Task: estimate the SevenNet-0 (machine-learned potential) result for Ba2Mg5Ag5 (Pmmm).
Answer: volume 25.1 Å³/atom

Task: estimate the r²SCAN result for cubic AgAuSn (F-43m, no. 216).
Answer: volume 22.3 Å³/atom